Computed values

formula & symmetry & system & method & remark & result \\
\hline
monoclinic HfO2 & P21/c & In on Hf's site, net spin 1 μB at charge 0 and 0 μB at charge -1 & r2SCAN & the same atoms are lower as another defect; depends on the cell's size & mass-weighted displacement ΔQ between the charge states (0/-1) 0.61 amu^½ Å; largest displacement of an atom between the charge states (0/-1) 0.02 Å \\
alpha-quartz SiO2 & P3221 & vanadium (V, which isn't a vacancy) on Si's site, net spin 1 μB at charge 0 and 2 μB at charge -1 & HISS & - & mass-weighted displacement ΔQ between the charge states (0/-1) 2.07 amu^½ Å; largest displacement of an atom between the charge states (0/-1) 0.14 Å \\
beta-Si3N4 & - & Au_i, spin-polarized, total moment 0 μB at charge state +1 and 1 μB at charge state 0 & HSE06 & - & mass-weighted displacement ΔQ between the charge states (+1/0) 1.40 amu^½ Å; largest displacement of an atom between the charge states (+1/0) 0.18 Å \\
alpha-Al2O3 & No. 167 & S_O, spin-polarized, total moment 0 μB at charge state +2 and 1 μB at charge state +1 & HISS & one charge is never the lowest (negative U) & mass-weighted displacement ΔQ between the charge states (+2/+1) 4.03 amu^½ Å; largest displacement of an atom between the charge states (+2/+1) 0.64 Å \\
diamond cubic Si & - & Sb_Si-Vac_Si, spin-polarized, total moment 0 μB at charge state +1 and 1 μB at charge state 0 & DD-r2SCAN & the spin is unsure & mass-weighted displacement ΔQ between the charge states (+1/0) 1.51 amu^½ Å; largest displacement of an atom between the charge states (+1/0) 0.16 Å \\
wurtzite GaN & - & Sc_Ga-Vac_Ga, spin-polarized, total moment 3 μB at charge state 0 and 2 μB at charge state -1 & r2SCAN & the spin is unsure & mass-weighted displacement ΔQ between the charge states (0/-1) 1.56 amu^½ Å; largest displacement of an atom between the charge states (0/-1) 0.10 Å \\
near-interface hydrogen interstitial in Al2O3/4H-SiC(0001) & - & 4.9 Å into the amorphous Al2O3 from interface 1, the Si face, (0001), of 4H-SiC against Al2O3, bonded to 1 O at charge +1, bonded to 2 Al at charge -1 & HSE06 & one site in one model; one charge is only metastable; this method missed its lab check; includes rebonding & mass-weighted displacement ΔQ between the charge states (+1/0) 3.2 amu^½ Å \\
m-ZrO2 & - & Co_Zr, spin-polarized, total moment 5 μB at charge state +2 and 4 μB at charge state +1 & DD-r2SCAN & the same atoms are lower as another defect; the spin is unsure & mass-weighted displacement ΔQ between the charge states (+2/+1) 2.44 amu^½ Å; largest displacement of an atom between the charge states (+2/+1) 0.13 Å \\
β-Ga2O3 & C2/m & Cr on Ga's site, on the Ga site with 4 O neighbours at a mean 1.84 Å, net spin 0 μB at charge +3 and 1 μB at charge +2 & r2SCAN & one charge would lose its carrier to a band & mass-weighted displacement ΔQ between the charge states (+3/+2) 2.00 amu^½ Å; largest displacement of an atom between the charge states (+3/+2) 0.13 Å \\
4H-SiC & - & Vac_C-Vac_C, at the h site of C and the k site of C, spin moment 1 μB in charge state +3 and 0 μB in charge state +2 & DD-r2SCAN & the pair isn't bound at some charges & mass-weighted displacement ΔQ between the charge states (+3/+2) 4.18 amu^½ Å; largest displacement of an atom between the charge states (+3/+2) 0.66 Å \\
an O vacancy near the interface of amorphous SiO2 on amorphous InGaZnO4 (model 2) & - & 4.4 Å into the amorphous SiO2 from interface 1, at a site bonded to 2 Si & HSE06 & one site in one model; a nearby site is lower; a lower state of another sort isn't counted; not converged with the cell's size; this method missed its lab check; includes rebonding & mass-weighted displacement ΔQ between the charge states (+2/0) 12.9 amu^½ Å \\
oxygen vacancy (V_O) close to the interface between amorphous Al2O3 and amorphous In3GaZn2O8 & - & z = 3.2 Å into a-Al2O3 (z = 0 at interface 1), bonding neighbors: 3 Al & HSE06 & one site in one model; one charge is only metastable; not converged with the cell's size; a lower structure may be missing; this method missed its lab check; includes rebonding & mass-weighted displacement ΔQ between the charge states (+2/0) 16.6 amu^½ Å \\
InGaZnO4 & P2/m & Hf on In's site next to a vacancy of O, with its cations ordered, on the In site with 6 O neighbours at a mean 2.19 Å and the O site with 3 In + 1 Zn neighbours at a mean 2.12 Å, net spin 1 μB at charge +2 and 0 μB at charge +1, in a metastable form at charge +2 & DD-r2SCAN & one charge is never the lowest (negative U); the pair isn't bound at some charges & mass-weighted displacement ΔQ between the charge states (+2/+1) 6.02 amu^½ Å; largest displacement of an atom between the charge states (+2/+1) 0.62 Å \\
interstitial hydrogen near the interfaces of a HfO2/SiO2 bilayer dielectric on Si(110) & - & 1.7 Å into the amorphous HfO2 from interface 3, the second interface of SiO2 with HfO2, bonded to 1 O at charge +1, bonded to 2 Hf at charge -1 & HSE06 & one site in one model; one charge is only metastable; this method missed its lab check; includes rebonding & mass-weighted displacement ΔQ between the charge states (+1/0) 5.9 amu^½ Å \\
zinc-blende GaAs & - & As_Ga, spin-polarized, total moment 0 μB at charge state +2 and 1 μB at charge state +1 & r2SCAN & - & mass-weighted displacement ΔQ between the charge states (+2/+1) 1.72 amu^½ Å; largest displacement of an atom between the charge states (+2/+1) 0.08 Å \\
oxygen vacancy near the SiO2/Si(110) interface & - & z = 4.7 Å into a-SiO2 (z = 0 at interface 2), bonding neighbors: 2 Si & HSE06 & one site in one model; one charge is only metastable; this method missed its lab check; includes rebonding & mass-weighted displacement ΔQ between the charge states (+1/0) 18.8 amu^½ Å \\
diamond-cubic Ge & No. 227 & Zn_i, spin-polarized, total moment 0 μB at charge state +2 and 1 μB at charge state +1 & HSE06 & - & mass-weighted displacement ΔQ between the charge states (+2/+1) 0.56 amu^½ Å; largest displacement of an atom between the charge states (+2/+1) 0.01 Å \\
oxygen vacancy (V_O) close to the interface between amorphous Al2O3 and amorphous SiO2 & - & at a depth of 0.6 Å in amorphous Al2O3 from interface 1, with 1 Al and 1 Si nearest neighbors & HSE06 & one site in one model; a lower structure may be missing; this method missed its lab check; includes rebonding & mass-weighted displacement ΔQ between the charge states (+2/0) 12.3 amu^½ Å \\
Si vacancy close to the interface of a Si0.75Ge0.25 epilayer pseudomorphically strained to Si(001) & - & Si0.75Ge0.25 side of interface 1, depth 4.8 Å, 4 Si first neighbours & HSE06 & one site in one model; one charge is only metastable; the defect moves or rebonds away from this site; includes a wider rearrangement of the stack; this method missed its lab check; includes rebonding & mass-weighted displacement ΔQ between the charge states (+2/0) 29.8 amu^½ Å \\
H interstitial near the amorphous HfO2/amorphous InGaZn4O7 interface & - & amorphous HfO2 layer, 2.7 Å away from interface 1, bonded to 1 oxygen when the charge is +1, and to 1 gallium and 1 zinc when it is -1 & HSE06 & one site in one model; one charge is only metastable; its depth differs with its charge; this method missed its lab check; includes rebonding & mass-weighted displacement ΔQ between the charge states (+1/-1) 14.3 amu^½ Å \\
HfZrO4 & No. 7 & W_Hf, spin-polarized, total moment 0 μB at charge state +2 and 1 μB at charge state +1 & DD-r2SCAN & - & mass-weighted displacement ΔQ between the charge states (+2/+1) 1.90 amu^½ Å; largest displacement of an atom between the charge states (+2/+1) 0.14 Å \\